{"compound": "monoclinic CdPbSn2Be2Se6", "space_group": "Pm, #6", "method": "DFT-PBEsol", "volume [Å3/atom]": 25.4}
{"compound": "orthorhombic MgZnHf4O10", "space_group": "Amm2, #38", "method": "MACE-MPA-0 (machine-learned potential)", "volume [Å3/atom]": 13.7}
{"compound": "monoclinic Ta3NbN4O4", "space_group": "Cm, #8", "method": "DFT (LDA)", "volume [Å3/atom]": 13.1}
{"compound": "rhombohedral RhPt3", "space_group": "R-3m, #166", "method": "MACE-MPA-0 (machine-learned potential)", "volume [Å3/atom]": 15.3}